Simulation summary

bare m-ZrO2(-111) with adsorbed H2Se (coverage 0.75 per nm², reacted: split into SeH (on Zr) and H (on O), 1 Se-H bond opened) was studied in ωB97M-V//r²SCAN+rVV10 (remark: not checked against measurements; other products may be lower), where its reactive adsorption energy from the gas (negative if exothermic) equals -1.73 eV.
The adsorbed product of the step O-H* + SiCl4 → O-SiCl3* + HCl on TiO2(001) (anatase, hydroxylated, terminal OH at 4.7 nm⁻²) (surface concentration Γ = 0.78 nm⁻²) was studied in r²SCAN on r²SCAN+rVV10 geometries (remark: the real surface's full reconstruction is left out; the product may have lower forms), where its shift of the vacuum level by the adsorbate (relative to the adsorbate-free surface) equals 0.15 eV.
Br (one atom) on suspended Stone-Wales-defective graphene (position: landing site) was studied in r²SCAN+rVV10, where its harmonic wavenumber of the guest with the sheet held still (highest mode) equals 121 cm-1.
The band of the C-C stretch of CH3 bonded to C (mixed with the twist of SiH2 bonded to N and O; Si-N stretch of NH bonded to C and Si; the 3rd highest in wavenumber of 4 such; one mode per cell) at the reacting site before the step O-SiH2(NHtBu)* + H2O → O-SiH2(OH)* + tBuNH2 (earlier: SiH2(NHtBu)2 binds at O-H and loses NHtBu as tBuNH2) on a-InGaZnO4 terminated by OH at an areal density of 6.9 nm⁻² (1.2 nm² supercell) was studied in rev-vdW-DF2 (remark: one small patch, and a learned potential made the glass), where its mean length of the stretching bonds equals 1.536 Å.
Within r2SCAN, an O atom (bonded to 1 In, 1 Ga and 1 Zn; 3.16 Å from the defect) at an O vacancy holding one H (charge -1; as H on metal; the missing O was bonded to 2 In and 2 Zn; nearest metals In at 2.0 Å, Zn at 2.0 Å, In at 2.1 Å, Zn at 2.3 Å and Ga at 3.4 Å) in a-InGaZnO (In:Ga:Zn = 2:1:2) (remark: not checked against measurements; a learned potential made the glass; it may ionize in a larger cell; metals trap two of the electrons, and in HSE06 such forms are almost never as stable as charge +1; without the cell's charged background, about 0.2 eV higher per unit of positive charge; with the core hole its sign may differ) is found to have an initial-state O 1s binding-energy shift (relative to its element's mean in the defect-free film) of -0.55 eV and an initial-state O 1s binding-energy shift (relative to the same atom without the defect) of -0.11 eV.
The reaction Zn-O + HCl → Zn-Cl + H-O of one molecule with one Zn-O bond in ZnSnO3 in the amorphous state (products, typical 1.93 Å Zn–O bond, attacked Zn bonded to 4 O, the O that leaves bonded to 3 Zn and 1 Sn at 110°, 119° and 126° to the bond) was studied in r²SCAN+rVV10 (remark: a learned potential made the glass; other bonds change too; the molecule falls apart with no barrier; the attacked bond doesn't fully break), where its distance from the attacked Zn to the leaving O equals 2.06 Å, its distance from the attacked Zn to the molecule's Cl equals 2.26 Å, its distance from the molecule's Cl to the transferred H equals 3.89 Å and its distance from the leaving O to the transferred H equals 1.00 Å.
An O atom (bonded to 1 Zn at 1.92 Å and 2 In at 2.03 to 2.12 Å; 2.9 Å from the defect's centre; 5.9 Å into the amorphous In3GaZn2O8 from the interface) at an O vacancy with added N (charge +1; 7.0 Å into the amorphous In3GaZn2O8 from the interface) in a stack of amorphous Al2O3 on amorphous In3GaZn2O8 was studied in r²SCAN ΔSCF on HSE06 geometries (remark: atoms' shifts narrowly missed their lab check; one small model of the interface; includes a wider rearrangement of the stack), where its core-level O 1s binding-energy shift (relative to the same atom without the defect) equals 0.07 eV.
Within optB88-vdW on rev-vdW-DF2 geometries, an ordered monolayer of the sulfonic acid C12H26O3S (R-SO3H → RSO3* + H*, R = dodecyl, H* on a surface anion) on bare tetragonal SrTiO3(001), TiO2-ended (coverage 4.95 molecules nm⁻², 3 per surface cell) (remark: not checked against measurements) is found to have a reaction energy per molecule (from the uncoated surface and the gas, negative if favourable) of -3.53 eV.
The S-C pair (S_P–C_P) in zinc-blende indium monophosphide (F-43m) (most favourable atomic arrangement for each defect charge) was studied in r2SCAN, where its lowest principal value of the elastic dipole (positive if it expands the crystal) (charge 0) equals -9.1 eV, its middle principal value of the elastic dipole (positive if it expands the crystal) (charge 0) equals -9.0 eV and its highest principal value of the elastic dipole (positive if it expands the crystal) (charge 0) equals -8.2 eV.
Within r2SCAN, Si3N4 (P31c) (α-Si3N4-type structure, in shear on (11-20) along [0001], other stresses relaxed) (remark: the indices depend on the axes' setting, which may be turned 180° about c from the usual one) is found to have a shear modulus (at small strain) of 136 GPa.
The band of the bend of OH bonded to Si (the highest in wavenumber of 3 such; one mode per cell) at the reacting site before the step O-H* + SiMe2(NMe2)2 → O-SiMe(NMe2)2* + CH4 on amorphous SiO2 with 4.1 OH per nm² (1.5 nm² cell) was studied in PBEsol (remark: not checked against measurements; one small patch, and a learned potential made the glass), where its infrared intensity (per cell, field normal to the surface) equals 21 km/mol.
the first saddle point on the reaction path for Si–N bond breaking by water with NH3 assistance in the water-solvated SiCN model cluster Si(CH3)3-NHSiH3 (3 further explicit waters, etchant at 1 mol/L, associative path; at this point: Si-O forms) was studied in B3LYP-D4/C-PCM, where its Si-N distance (bond to the leaving group) equals 1.869 Å, its magnitude of the imaginary frequency equals 124 cm-1, its Si-O distance (forming bond) equals 2.304 Å and its angle between the forming bond and the bond to the leaving group equals 174 degrees.
Sn on Ge's site next to interstitial H in zinc-blende SiGe (F-43m) (an ordered alloy, charge 0, spin 1/2, about C3v symmetry, nucleus: Si with 1 H at 1.56 Å, 3 Ge at 2.39 Å and 1 Sn at 2.85 Å, 2.85 Å from the atom with the most spin) was studied in r²SCAN on HSE06 geometries (remark: this charge is never the stable one; sensitive to the k-mesh; the isotropic part lacks core polarization), where its isotropic ²⁹Si hyperfine coupling a equals 0.93 MHz and its axial ²⁹Si hyperfine coupling b (A∥ = a + 2b) equals 1.38 MHz.
Within r²SCAN ΔSCF on r²SCAN+rVV10 geometries, an O atom (bonded to H and C, and to Hf of the surface) of intact adsorbed MeOH on hydroxylated monoclinic HfO2(-111), with 2.3 terminal OH, 2.3 bridging OH and 2.3 H2O per nm² (coverage 0.76 per nm²) (remark: its lab check passed, but had no case like this) is found to have a core-level O 1s binding energy (from the vacuum level of the adsorbate-free surface, calibrated to one measured line) of 538.67 eV, a core-level O 1s binding-energy shift (relative to the substrate's own line) of 3.94 eV, an initial-state part of the O 1s shift (relative to the substrate's own line) of 2.36 eV and a final-state (screening) part of the O 1s shift (relative to the substrate's own line) of 1.58 eV.
Within PBEsol on rescaled r²SCAN geometries, interstitial Cl in Ti2N (P42/mnm) (Cl takes a site of N and pushes that atom out, under 1 bar of Cl2, if no compound forms) (remark: not checked against measurements; the lowest interstitial has a host atom off its site, which may take a high barrier to reach; in the undisturbed crystal it would dissolve less, bind to vacancies more strongly and perhaps move faster) is found to have a log10 of the solubility in Cl atoms per host atom (100 °C) of -22.7, a log10 of the solubility in Cl atoms per host atom (400 °C) of -14.6 and a log10 of the solubility in Cl atoms per host atom (800 °C) of -10.8.
layered hexagonal (held flat) AlN with C on 4.17% of the anion sites and O on 4.17% of the anion sites (stress-free, Al48C2N44O2 cell) was studied in r²SCAN+rVV10, where its effective coordination number of C equals 4.9 and its mean bond length of C equals 1.943 Å.
oxidation in aqueous solution of the Si-Si bond in Si(OH)-Si at a corner atom of a ten-silicon-atom cage capped with H, mimicking a (111) face, by H2O2 together with NH3 (+3 explicit H2O, [preassociated etchant] = 1 M, stepwise oxidation) was studied in ωB97M-V/SMD//B3LYP-D4 (remark: this method missed its lab check), where its Gibbs energy of the reactant complex relative to the separated reactants (25 °C) equals 16.2 kJ/mol, its Gibbs energy of the first transition state relative to the separated reactants (Si-O forms, 25 °C) equals 44.6 kJ/mol, its Gibbs energy of the first intermediate relative to the separated reactants (adduct, 25 °C) equals 31.7 kJ/mol, its Gibbs energy of the second intermediate relative to the separated reactants (with the bond broken and a new group on the center, 25 °C) equals 55.0 kJ/mol and its Gibbs energy of the product complex relative to the separated reactants (25 °C) equals -485.0 kJ/mol.
Within HSE06 on r²SCAN geometries, an O atom (bonded to 2 In and 2 Ga at 1.96 to 2.20 Å) in amorphous In-Ga-O with In:Ga = 3:1 (quenched, defect-free, sample ID 8) (remark: such values missed their lab check; a learned potential made the glass) is found to have a quadrupole coupling C_Q of ¹⁷O of 2.72 MHz.
A substitutional Y impurity at the Si site (Y_Si) in titanium disilicide (TiSi2) (Fddd) (chemical-potential range limited by precipitation of the pure elements or by vacancies forming spontaneously, without other compounds as competing phases) was studied in optB86b-vdW on r²SCAN geometries (remark: not checked against measurements), where its solution energy (Ti-rich, Y from bulk Y) equals 1.27 eV and its solution energy (Si-rich, Y from bulk Y) equals 2.09 eV.
The vacancy-Si pair (V_Ga–Si_Ga) in cubic gallium monophosphide (charge -1, spin 1/2, about C1 symmetry, nucleus: Ga with 4 P at 2.35 to 2.38 Å, 2.35 Å from the atom with the most spin) was studied in HSE06 (remark: the isotropic part lacks core polarization), where its isotropic ⁶⁹Ga hyperfine coupling a equals -46.3 MHz and its axial ⁶⁹Ga hyperfine coupling b (A∥ = a + 2b) equals 2.56 MHz.
Ti on Al's site in wurtzite AlN (P63mc) (charge 0, spin 1/2, about Cs symmetry, nucleus: Al with 4 N at 1.88 to 1.90 Å, 3.03 Å from the atom with the most spin, mean of 2 alike) was studied in r²SCAN on HSE06 geometries (remark: the isotropic part lacks core polarization), where its isotropic ²⁷Al hyperfine coupling a equals 18.4 MHz and its axial ²⁷Al hyperfine coupling b (A∥ = a + 2b) equals 0.75 MHz.
Substitutional Au (Au_C) in diamond (carbon) (charge +1, spin 1, about C3v symmetry, nucleus: C with 4 C at 1.49 to 1.57 Å, 2.6 Å from the atom with the most spin, mean of 6 alike) was studied in HSE06, where its isotropic ¹³C hyperfine coupling a equals -5.82 MHz, its axial ¹³C hyperfine coupling b (A∥ = a + 2b) equals 0.80 MHz, its net spin on the atom (in its Voronoi cell) equals 0.011 electrons, its net s spin on the atom (in its PAW sphere) equals -0.002 electrons and its net p spin on the atom (in its PAW sphere) equals -0.005 electrons.
Within HISS, interstitial O near the interface of HfO2 on Si(001) (0.9 Å into the amorphous HfO2 from interface 2, the lower (001) face of Si against HfO2, bonded to 1 Hf + 1 Si at charge 0, bonded to 1 Hf + 1 Si at charge -2) (remark: one site in one model; its rebonding leaves an atom further out short of a bond; the defect moves or rebonds away from this site; the same calculation in HSE06 missed its lab check) is found to have an effective correlation energy U (charge -1) of -3.25 eV.
An O atom (neighbours Zn at 1.88 Å (which has 4 O), Zn at 1.90 Å (4 O), Zn at 1.94 Å (4 O)) in amorphous In-Zn-O with In:Zn = 1:5 (non-defective cell, melt-quench realization 6, spectrum broadened by 1 eV, photon energies calibrated using the experimental ZnO peak) was studied in r²SCAN with half a core hole (remark: not checked against measurements; a learned potential made the glass), where its peak cross-section of the O K-edge absorption (1st of 2 peaks) equals 1.07 Mb and its peak cross-section of the O K-edge absorption (2nd of 2 peaks) equals 0.72 Mb.
Within HSE06 on r²SCAN geometries, an O atom (of a hydroxyl; neighbours In at 2.13 Å (which has 6 O), In at 2.16 Å (6 O); H at 0.992 Å; 0.99 Å from the defect) at interstitial H (charge +1; as a hydroxyl; nearest metals In at 2.6 Å, In at 2.7 Å, In at 3.0 Å, In at 3.1 Å and In at 3.1 Å) in amorphous In-Zn-O with In:Zn = 2:1 (remark: such values missed their lab check; a learned potential made the glass; includes a lasting rearrangement of the glass; the sign means little, as η is near 1) is found to have a quadrupole coupling C_Q of ¹⁷O of -4.88 MHz and a field-gradient asymmetry η of 0.99.
Within r2SCAN, an In atom (bonded to 6 O; 3.24 Å from the defect) at interstitial H (charge -1; as H on metal; nearest metals In at 1.9 Å, In at 1.9 Å, In at 3.2 Å, In at 3.2 Å and In at 3.5 Å) in amorphous In-Zn oxide (In:Zn = 5:1) (remark: such values missed their lab check, which had only other elements; a learned potential made the glass; usually not the lowest form at this charge; includes a lasting rearrangement of the glass) is found to have a quadrupole coupling C_Q of ¹¹⁵In of 165 MHz and a field-gradient asymmetry η of 0.81.
the gas-phase protolysis Mo((CH3)3CN)2Cl2 + HCOOH → Mo((CH3)3CN)2(HCOO)Cl + HCl was studied in transition-state theory with Eckart tunneling on PBE0-D3(BJ)//ωB97X-D3(BJ) (remark: the same calculation in ωB97M-V missed its lab check on rates; a lower saddle may exist), where its log10 of the rate constant in cm³ molecule⁻¹ s⁻¹ (100 °C, high-pressure limit) equals -18.7, its log10 of the rate constant in cm³ molecule⁻¹ s⁻¹ (200 °C, high-pressure limit) equals -18.0, its log10 of the rate constant in cm³ molecule⁻¹ s⁻¹ (300 °C, high-pressure limit) equals -17.4 and its log10 of the rate constant in cm³ molecule⁻¹ s⁻¹ (400 °C, high-pressure limit) equals -17.0.
threefold-coordinated Si with back bonds to one Ge, one O and one Si near the interface of HfO2/SiO2 on Si-strained Si0.5Ge0.5(001) (0.4 Å into the Si0.5Ge0.5 from interface 4, the lower (001) face of Si0.5Ge0.5 against SiO2, total charge 0, reaction: Si-H + HF → Si-F + H2) was studied in RPBE + transition-state theory with a kT/h prefactor (remark: one path at one site in one model; not checked against measurements), where its log10 of the zero-point-corrected forward rate per second (at 125 °C) equals -3.8, its log10 of the zero-point-corrected forward rate per second (at 400 °C) equals 3.3, its log10 of the zero-point-corrected reverse rate per second (at 125 °C) equals -16.7 and its log10 of the zero-point-corrected reverse rate per second (at 400 °C) equals -4.4.
Within RPBE, P diffusion in bulk Rh (remark: the same calculation in r2SCAN missed its lab check) is found to have an activation energy including any defect formation of 1.89 eV.
Within r²SCAN+rVV10 on rev-vdW-DF2 geometries, an ordered monolayer of the thiol C12H26S (R-SH → RS* + ½ H2, R = dodecyl) on unmodified copper (110) (remark: not checked against measurements; without the metal adatoms that real thiolates bind; a thicker slab binds a little more weakly; a small difference, which magnifies errors) is found to have a reaction energy per added molecule (on going from 3.72 to 4.46 per nm², negative if favourable) of -3.2 eV and a reaction energy per added molecule (on going from 4.46 to 5.58 per nm², negative if favourable) of -2.5 eV.
Within r²SCAN ΔSCF on r²SCAN+rVV10 geometries, a C atom (in C6H18N3Ti; bonded to 3 H and N; one of 6 alike) of the adsorbed product of the step Ti(NMe2)4 → Ti(NMe2)3* + NMe2* on Ni(111) (clean surface) (surface concentration Γ = 1.20 nm⁻²) (remark: its lab check passed, but had no case like this; the product may have lower forms; the hole is probably overscreened in this small cell; a charge-transfer final state, so the main line may lie higher) is found to have a core-level C 1s binding energy (from the Fermi level, calibrated to one measured line) of 286.07 eV.
Within optB88-vdW//rev-vdW-DF2, the reaction HiPr-amd* → iPr-amd* + H* on Al-terminated NiAl(100) (HiPr-amd: N,N'-diisopropylacetamidine, iPr-amd: N,N'-diisopropylacetamidinate) (remark: the same calculation in rev-vdW-DF2 missed its lab check) is found to have an activation barrier from the adsorbed reactant of 1.02 eV and an energy of the transition state relative to the gas-phase reactant of -1.88 eV.